At the RPBE ΔSCF on r²SCAN+rVV10 geometries level, a surface Ru atom (bonded to H and 12 Ru; 2.1 Å below the adsorbate-free surface's top heavy atom; one of 3 alike) beside adsorbed atomic S on Ru(0001), with a full layer of H in fcc hollows (coverage 0.99 per nm²) shows a Ru 3d5/2 core-electron binding energy (CEBE) from E_F on a scale anchored to one measured line of 280.06 eV and a Ru 3d5/2 chemical shift referenced to the substrate's own Ru 3d5/2 line of 0.06 eV.
According to RPBE ΔSCF on r²SCAN+rVV10 geometries, a surface Ru atom (bonded to 6 Al and 4 Ru, and to Cl of the adsorbate; level with the adsorbate-free surface's top heavy atom) beside intact adsorbed WOCl4 on clean RuAl(110) slab (θ = 1.00 nm⁻²) (remark: its lab check passed, but had no case like this; its calibration, in a metal, may not carry over; at best metastable, as a reacted form is lower) has a Ru 3d5/2 core-electron binding energy (CEBE) from E_F on a scale anchored to one measured line of 278.60 eV.